First-principles data

Calculations on a C atom (bonded to 3 H and C) of intact adsorbed EtI on hydroxylated monoclinic HfO2(-111), with 2.3 terminal OH and 2.3 bridging OH per nm² (coverage 0.76 per nm²) with r²SCAN ΔSCF on r²SCAN+rVV10 geometries (remark: not checked against measurements) yield a core-level C 1s binding-energy shift (relative to C bonded to 3 H and C in gaseous EtI) of -0.94 eV, an initial-state part of the C 1s shift (relative to C bonded to 3 H and C in gaseous EtI) of 0.15 eV and a final-state (screening) part of the C 1s shift (relative to C bonded to 3 H and C in gaseous EtI) of -1.09 eV.
Calculations on the reaction S(surface) + O2(g) → 2 O(surface) + 1/2 S2(g) on one-layer-thick MoS₂ with 5.7 × 10¹⁴ S atoms/cm² each replaced by 2 O (1.40 nm² surface cell) with HSE06//r²SCAN+rVV10 (remark: not checked against measurements; a rebuilt layer, which a real surface needn't reach) yield an average reaction energy from zero to this coverage of -1.21 eV.
Calculations on an isolated pair of neutral K and Mn atoms (lowest electronic state found, spin-unrestricted) with scalar-relativistic MP2 (remark: unlike r2SCAN's) yield a Nα − Nβ at R = 2.8 Å of 6 and a Nα − Nβ at R = 3 Å of 6.
Calculations on CHCHCO* → CCHCO* + H* on Rh(111) with harmonic transition-state theory on r²SCAN+rVV10//rev-vdW-DF2 (remark: the same calculation in rev-vdW-DF2 missed its lab check on barriers; the slab's lower magnetic state isn't used) yield a base-10 logarithm of the forward reaction rate constant in s⁻¹ at 200 °C of 8.9, a base-10 logarithm of the forward reaction rate constant in s⁻¹ at 300 °C of 9.6, a base-10 logarithm of the forward reaction rate constant in s⁻¹ at 400 °C of 10.1 and a log10 of the reverse rate constant in s⁻¹ at 300 °C, per site at unit coverages of 8.0.
Calculations on an O atom (bonded to 3 In and 1 Ga; 3.40 Å from the defect) at interstitial H (charge -1; as a hydroxyl; nearest metals Ga at 2.5 Å, Ga at 2.6 Å, Ga at 2.9 Å, Ga at 3.0 Å and Zn at 3.2 Å) in amorphous In-Ga-Zn oxide (In:Ga:Zn = 1:2:1) with LAK on r²SCAN geometries (remark: such values missed their lab check; a learned potential made the glass; metals trap two of the electrons, and in HSE06 such forms are almost never as stable as charge +1) yield a ¹⁷O quadrupolar coupling constant C_Q of -2.48 MHz.
With PBEsol (partly with r²SCAN force constants) + T-matrix and Boltzmann transport, we obtain for substitutional zinc (Zn_Si) in Si (neutral defect with 2 unpaired electrons, concentration 1 × 10²⁰ cm⁻³) (remark: the same calculation in r2SCAN missed its lab check; leaves out scattering by the defect's spin or reorientation; rough, as its electronic state depends on the k-points) a mean phonon-defect scattering rate τ⁻¹ at 1 THz from the force-constant perturbation VK alone of 0.39 ns⁻¹, a mean phonon-defect scattering rate τ⁻¹ at 1.5 THz from the force-constant perturbation VK alone of 2.2 ns⁻¹, a mean phonon-defect scattering rate τ⁻¹ at 2 THz from the force-constant perturbation VK alone of 8.8 ns⁻¹, a mean phonon-defect scattering rate τ⁻¹ at 3 THz from the force-constant perturbation VK alone of 130 ns⁻¹, a mean phonon-defect scattering rate τ⁻¹ at 4 THz from the force-constant perturbation VK alone of 110 ns⁻¹ and a mean phonon-defect scattering rate τ⁻¹ at 6 THz from the force-constant perturbation VK alone of 93 ns⁻¹.
Calculations on the gas-phase oxidative addition Rh(C2H4)(acac) + Si2H6 → Rh(C2H4)(SiH3)2(acac) (acac: acetylacetonate) with ωB97X-D3(BJ) yield an activation entropy ΔS‡ at 298 K and 1 bar for the singlet pathway from isolated reactants of -177.7 J/(mol K) and a zero-point energy correction to the activation enthalpy from separated reactants (singlet pathway) of 4.5 kJ/mol.
With transition-state theory on r²SCAN+rVV10, we obtain for pyridine adsorbed on hydroxylated ZrO₂(1̄11) in the monoclinic phase, with 4.5 bridging OH/nm² (1.33 nm² slab cell, gas phase at 10 Pa) (remark: not checked against measurements; includes a rearrangement of the surface) a log10(equilibrium coverage) of the molecularly adsorbed species at 250 °C, as a fraction of sites and with reactions neglected of -1.8.
With DFT (r2SCAN), we obtain for yttrium- and scandium-doped Pca2_1 Hf₀.₅Zr₀.₅O₂ with the two dopants on 3.12% and 3.12% of the cation sites respectively and 1.56% of the O sites vacant for charge compensation (fully relaxed (zero stress), one Hf₁₅Zr₁₅YScO₆₃ SQS realization, single ferroelectric domain, Voigt axes 1 ∥ long lattice vector and 3 ∥ P counted from fluorite) (remark: not checked against measurements) a stress-form piezoelectric constant (e33) of -1.19 C m⁻², a stress-form piezoelectric constant (e31) of -1.56 C m⁻², a stress-form piezoelectric constant (e32) of -1.46 C m⁻², a stress-form piezoelectric constant (e15) of -0.24 C m⁻² and a stress-form piezoelectric constant (e24) of 0.67 C m⁻².
Calculations on an unsupported (100) slab of rutile SnO₂ (space group P42/mnm) containing 6 cation layers (double-sided adsorption, 1 NH₃ per side per (2×1) cell of 30 Å²) with one-shot HSE06 on r²SCAN+rVV10 orbitals and geometries (remark: not checked against measurements; sensitive to the arrangement of H) yield an IP − IP_bare (each from the bulk valence band edge and averaged over both faces) of -2.07 eV.
With RPBE//rev-vdW-DF2, we obtain for CH₃N* → CH₃* + N* on Co(0001) an ETS − EIS, with the adsorbed reactant as initial state of 1.67 eV.
With r²SCAN-D4//ωB97X-D3(BJ), we obtain for the pre-reaction adduct for gas-phase formation of SiCl₂(CH₂CH₂CH₃)(OSiH₂OSiH₂OH) and HCl from SiCl₃(CH₂CH₂CH₃) and HOSiH₂OSiH₂OH (singlet; path: proton relay through the neighboring OH; second reactant: a molecular model of a pair of neighbouring silanols; surface modeled: silica) (remark: not checked against measurements) a relative enthalpy ΔH at 298 K (isolated reactants taken as zero) of -24.5 kJ/mol.
Calculations on tricarbonyl(trimethylenemethane)ruthenium adsorbed on a full inhibitor layer of acetic acid (bound by AcOH + OH* → C2H3O2* + H2O; 4.1 per nm²) on amorphous MoO₃ slab with a surface OH density of 4.1 per nm², modeling the native oxide on molybdenum (1.46 nm² slab cell, gas phase at 10 Pa) with transition-state theory on r²SCAN+rVV10 (remark: not checked against measurements; a structure isn't fully relaxed; one patch of a glass that a learned potential made; the reference layer relaxed to a lower form; with estimated vibrations) yield a log10(equilibrium coverage) of the molecularly adsorbed species at 250 °C, as a fraction of sites and with reactions neglected of -8.6.
Calculations on gaseous SiCl(SMe2) (name: chloro(dimethyl sulfide)silicon) with ωB97M-V//ωB97X-D3(BJ) (remark: not checked against measurements; a ground state's spin is unsure) yield an AEA of 0.64 eV.
With B2GP-PLYP-D3(BJ)//ωB97X-D3(BJ), we obtain for the gas-phase dissociation BrF5 → BrF4 + F (remark: not checked against measurements) a bond dissociation energy at 0 K of 2.30 eV.
Calculations on cadmium substituting for silicon (Cd_Si) in sinoite (N₂OSi₂) with hybrid DFT (HSE06) (remark: the host's gap may be too narrow) yield an acceptor ionization energy (0/−1) of 1.28 eV, a (0/−1) level's depth below the conduction band minimum of 5.32 eV, a (−1/−2) level relative to the valence band maximum of 1.94 eV, a (−1/−2) level's depth below the conduction band minimum of 4.65 eV, a (−2/−4) level relative to the valence band maximum of 6.09 eV and a (−2/−4) level's depth below the conduction band minimum of 0.51 eV.
Calculations on a two-atom system of uncharged C and S in free space (lowest state identified, atoms colliding head-on, vs. initial relative kinetic energy) with scalar-relativistic ωB97M-V (remark: not checked against measurements) yield an apsis of the collision at 1 eV of 1.150 Å, an apsis of the collision at 3 eV of 1.122 Å, an apsis of the collision at 10 eV of 1.047 Å, an apsis of the collision at 30 eV of 0.921 Å, an apsis of the collision at 100 eV of 0.712 Å and an apsis of the collision at 300 eV of 0.483 Å.
With optB88-vdW//rev-vdW-DF2, we obtain for the SiTi (010) surface [Pnma, #62] (axes: 6.5 × 3.6 × 5.0 Å) (remark: not checked against measurements) a surface energy γ of 2.01 J m-2.
Calculations on the gas-phase dissociative electron attachment e⁻ + SiH(OEt)2 → Si(OEt)2 + H⁻ with B2GP-PLYP-D3(BJ)//ωB97X-D3(BJ) (remark: not checked against measurements) yield a thermochemical threshold at 0 K of 1.19 eV.
Calculations on interstitial oxygen (Oᵢ) in ordered Hf₀.₅Zr₀.₅O₂ [Pc, #7] (ferroelectric orthorhombic phase with alternating (001) planes of Hf and Zr, q = -1, S = 1/2, near-C1 symmetry) with DD-PBE0 on HSE06 geometries (remark: this charge is never the stable one) yield a net spin magnetization summed over all Hf sites of 0.01 electrons, a net spin magnetization summed over all O sites of 1.01 electrons and a net spin magnetization summed over all Zr sites of -0.02 electrons.
With rev-vdW-DF2, we obtain for H₂(a) → 2 H(a) over Mo(110) predosed with F to 10.7 atoms/nm² (surface cell area 1.12 nm²) (remark: this method missed its lab check on clean surfaces' barriers; the layer has a lower arrangement that the search missed) an ETS − E(separately adsorbed products) of 1.13 eV, an apparent activation barrier, referenced to the gas-phase reactant of -0.01 eV and a ΔEa,app (covered − clean), with gas-phase reference states of 0.32 eV.
With RPBE on r²SCAN+rVV10 geometries, we obtain for 1T-PtSe₂ monolayer, free-standing, with adjacent upper-face and lower-face Se vacancies at minimum separation and one Ir atom (remark: the same calculation in r2SCAN+rVV10 missed its lab check; a lower state that displaces an atom of the sheet isn't counted) an adsorption energy at the most stable site, relative to the isolated atom (positive = bound) of 4.57 eV and a lowest-energy-site energy with respect to an adatom on the pristine monolayer of -1.42 eV.
With harmonic transition-state theory on r²SCAN+rVV10//rev-vdW-DF2, we obtain for SiClI₃(a) → SiClI₂(a) + I(a) on the Si-terminated (101̄2) face of TaSi₂ (remark: the same calculation in rev-vdW-DF2 missed its lab check on barriers) a base-10 logarithm of the forward reaction rate constant in s⁻¹ at 200 °C of 10.3, a base-10 logarithm of the forward reaction rate constant in s⁻¹ at 300 °C of 10.7, a base-10 logarithm of the forward reaction rate constant in s⁻¹ at 400 °C of 11.0 and a log10 of the reactive sticking probability at 300 °C of -0.9.
Calculations on Ge-S bond breaking by HCl(aq) in GeS₂ modeled as a GeH₂(OH)-SGeH₃ cluster (direct reaction with 1 M pre-associated etchant without forming an adduct, 3 extra explicit solvent waters) with PBE0-D3(BJ)/SMD//B3LYP-D4 (remark: this method missed its lab check) yield a Gibbs free energy of activation ΔG‡ at 25 °C for the greatest climb from the reactants or any previously reached minimum of 56.4 kJ/mol and a base-10 logarithm of the per-bond Eyring rate in s⁻¹ at 25 °C and a pre-associated etchant concentration of 1 mol L⁻¹ of 2.9.
Calculations on tin substituting for aluminum (Sn_Al) in AlSb (q = +1, no scattering by free electrons or holes) with HSE06 (partly with r²SCAN force constants) + T-matrix and Boltzmann transport (remark: the same calculation in r2SCAN missed its lab check on dopants that give free carriers; the defect's scattering is probably a little low) yield a defect concentration nd that lowers κL by 10% at 300 K of 6.6e+18 cm^-3 and a defect concentration nd that lowers κL by 50% at 300 K of 9.4e+19 cm^-3.
Calculations on the reaction Sc(CH3)2* + F* + CH4(g) → Sc(CH3)3* + HF(g) at a top Sc atom (originally bonded to 5 F) on ScF3(100) at its fivefold site (1.62 nm² cell) with r²SCAN+rVV10 (remark: not checked against measurements) yield a reaction energy of the ligand uptake step of 2.81 eV.
With B2GP-PLYP-D3(BJ)//ωB97X-D3(BJ), we obtain for the gas-phase ion-pair formation e⁻ + BH2(NMe2) → BH2⁺ + NMe2⁻ + e⁻ (remark: not checked against measurements) a thermochemical threshold at 0 K of 13.35 eV.
With binary-encounter-Bethe (BEB) theory on Hartree-Fock orbitals with an ωB97M-V threshold, we obtain for gaseous GeF4(NHMe2) (name: (dimethylamine)tetrafluorogermanium) (remark: not checked against measurements) a kiz (Maxwellian, Te = 2 eV) of 4.5e-17 m³/s, a kiz (Maxwellian, Te = 3 eV) of 6.5e-16 m³/s, a kiz (Maxwellian, Te = 5 eV) of 7.1e-15 m³/s and a kiz (Maxwellian, Te = 10 eV) of 5.6e-14 m³/s.
Calculations on the gas-phase reaction H2O + cyclo[NHSiH2NHSiH2] → NH2SiH2NHSiH2OH (second reactant: a molecular model of a silazane ring of two Si; surface modeled: silicon nitride) with ωB97X-D3(BJ) yield a Si Hirshfeld charge (reaction site, product) of 0.44 e.
Calculations on O on C's site in 4H-SiC [P63mc] (4H polytype, charge 0, Cs symmetry) with RPBE at r²SCAN's lattice yield an average distance between the defect O atom and 2 neighboring Si atoms of 1.704 Å.
With DFT (r2SCAN), we obtain for a Ga atom (neighbours O at 1.84, 1.87 and 1.93 Å; H at 1.55 Å; nearest metal Zn at 3.15 Å; 1.55 Å from the defect) at an O vacancy holding one H (charge -1; as H on metal; the missing O was bonded to 2 Ga and 2 Zn; nearest metals Ga at 1.8 Å, Zn at 2.6 Å, Zn at 2.8 Å, Zn at 3.3 Å and Zn at 3.4 Å) in gallium zinc oxide (amorphous, 1 Ga per 2 Zn) (remark: such values missed their lab check; a learned potential made the glass; metals trap two of the electrons, and in HSE06 such forms are almost never as stable as charge +1; includes a lasting rearrangement of the glass) a ⁷¹Ga NMR quadrupolar coupling parameter C_Q of -28.2 MHz and an asymmetry parameter η of the electric field gradient tensor of 0.42.
Calculations on an O atom (neighbours Zn at 1.91 Å (which has 2 O), Zn at 2.00 Å (4 O), Zn at 2.03 Å (5 O), Zn at 2.05 Å (4 O); 3.24 Å from the defect) at an O vacancy holding one H (charge 0; as H on metal; the missing O was bonded to 2 Ga and 2 Zn; nearest metals Zn at 1.9 Å, Ga at 2.1 Å, Ga at 2.1 Å, Zn at 2.3 Å and Zn at 3.2 Å) in gallium zinc oxide (amorphous, 1 Ga per 1 Zn) with DFT (r2SCAN) (remark: a learned potential made the glass; this form is never the stable one in HSE06) yield a s-projected atomic spin population (PAW sphere) of 0.004 electrons and a p-electron spin moment of the atom within its PAW sphere of 0.060 electrons.